Simulation summary

Q: What does PBEsol+D3(BJ) give for the (11-20) surface of KNaGe2As2 in P3m1 (7.6 Å film)?
A: The ionization energy is 3.11 eV.

Task: estimate the PBEsol result for lutetium sesquioxide (10-11) in R-3c, No. 167 (9.2 Å film).
Answer: ionization energy 5.07 eV

Q: What does PBEsol give for FrNaH2 (100) in P4/nmm, No. 129 (18.0 Å film)?
A: The ionization energy is 3.62 eV.

Q: What does vdW-DF2 give for CsTiO6I (11-20) in P312, No. 149 (7.8 Å film)?
A: The ionization energy is 7.78 eV.

Q: What does SCAN+rVV10 give for the (010) surface of IrPTe in Pca21 (6.1 Å film)?
A: The ionization energy is 5.27 eV.

Task: estimate the MVS result for SrPdTe (11-20) in P-6m2, No. 187 (9.2 Å film).
Answer: ionization energy 3.82 eV

Task: estimate the r2SCAN+D3(BJ)-ATM result for barium metatantalate (010) in C2/m, No. 12 (7.8 Å film).
Answer: ionization energy 6.41 eV

Task: estimate the TASK result for a 2D sheet of Hf2ZrTiS8 in Pm, No. 6 (2 layers).
Answer: ionization energy 6.69 eV

Q: What does TASK give for YAgS2 (110) in C2/m, No. 12 (11.5 Å film)?
A: The ionization energy is 5.52 eV.

Task: estimate the AM05 result for NaCl-type strontium monosulfide (001) (9.0 Å film).
Answer: ionization energy 4.15 eV

Task: estimate the PBEsol result for Pb4SnSSe4 (11-20) in R3m, No. 160 (8.5 Å film).
Answer: ionization energy 4.54 eV

Q: What does HSE06 give for a (11-20)-cut slab of gadolinium sesquioxide (about 7 Å thick, with La for the outermost Gd)?
A: The ionization energy is 4.51 eV.

Task: estimate the PBEsol result for dimagnesium silicate (010) in Fddd, No. 70 (7.0 Å film).
Answer: ionization energy 7.15 eV

Task: estimate the r2SCAN+D3(BJ) result for a 2D sheet of Mg2VI6 in C2/m, No. 12 (1 layer).
Answer: ionization energy 5.41 eV

Task: estimate the sX-LDA result for InGaAsSb (010) in Cm, No. 8 (8.6 Å film).
Answer: ionization energy 5.23 eV

Q: What does TASK give for a 2D sheet of ordered InSe0.5S0.5 in Pmn21, No. 31 (1 layer)?
A: The ionization energy is 6.43 eV.